compound & symmetry & method & remark & E$_{form}$ [eV per atom] \\
\hline
MgCu$_2$GeTe$_4$ & No. 121 & GGA-PBEsol & - & -0.23 \\
intermetallic MoW$_3$Ir$_2$Ni$_2$ & No. 42 & optPBE-vdW & - & -0.13 \\
intermetallic RhNiCuAl$_3$ & No. 99 & r2SCAN+rVV10 & - & -0.68 \\
tantalum antimonide (TaSb$_4$) & No. 15 & rMS-RPBEl & - & 0.15 \\
La2YGa & P4/mmm & r2SCAN+SOC & - & -0.29 \\
BaSiS$_3$ & No. 12 & r²SCAN & - & -1.56 \\
Al$_4$PAsSb$_2$ & No. 115 & r²SCAN & - & -0.42 \\
In$_2$Ga$_3$As$_4$Bi & No. 119 & GGA-PBEsol & - & -0.15 \\
YSi$_2$TaS$_8$ & No. 119 & MACE-MPA-0 (machine-learned potential) & - & -0.86 \\
intermetallic AuPdIn & No. 12 & GGA-PBEsol & - & -0.36 \\
intermetallic ScAgGa & No. 187 & MACE-MPA-0 (machine-learned potential) & - & -0.45 \\
HfZr2Se5S & Cm & LDA & doubtful: it includes the strain energy of another functional's geometry & -1.39 \\
SrZnO2 & R-3m & vdW-DF2 & - & -2.23 \\
intermetallic MgAgNiAl & No. 216 & HSE & - & -0.24 \\
cadmium mercury sulfide (CdHgS$_2$) & No. 8 & GGA-PBEsol & - & -0.42 \\
intermetallic WNiIrRh & No. 119 & PET-OMat-S (machine-learned potential) & - & -0.25 \\
strontium gallium germanide (Sr$_2$GaGe) & No. 38 & r²SCAN & - & -0.65 \\
zirconium titanium vanadium nitride (ZrTiVN$_3$) & No. 149 & HSE & - & -1.45 \\
Ti2HfNbRu4 & P4/mmm & optPBE-vdW & - & -0.62 \\
LaPtPb3 & I4mm & PET-OMAD-S (machine-learned potential) & - & -0.32 \\
TaAuCuZn & F-43m & GGA-PBEsol & - & 0.05 \\
intermetallic ScTiAg$_8$ & No. 83 & MACE-MPA-0 (machine-learned potential) & - & -0.06 \\
intermetallic SrPdMg & No. 187 & SevenNet-l3i5 (machine-learned potential) & - & -0.46 \\
beryllium lead zinc sulfide (BePbZn$_2$S$_4$) & No. 121 & r²SCAN & - & -0.83 \\
intermetallic Ta$_2$V$_2$WMn & No. 99 & r²SCAN & - & -0.04 \\
Ba$_2$Sr$_2$CuPdO$_4$Se$_2$ & No. 119 & HSE & - & -1.82 \\
scandium potassium fluoride (ScKF$_4$) & No. 123 & GGA-PBEsol & - & -3.52 \\
Ge$_3$Si$_6$C & No. 160 & r²SCAN & - & 0.22 \\
Li$_2$In$_2$STe$_3$ & No. 5 & optB88-vdW & doubtful: it includes the strain energy of another functional's geometry & -0.74 \\
Al$_4$PN$_2$Sb & No. 6 & SevenNet-0 (machine-learned potential) & - & -0.61 \\
intermetallic CuSn$_2$ & No. 225 & PET-OMat-S (machine-learned potential) & - & 0.00 \\
Cd$_3$Zn$_3$S$_5$Te & No. 156 & r2SCAN+D4 & doubtful: it includes the strain energy of another functional's geometry & -0.79 \\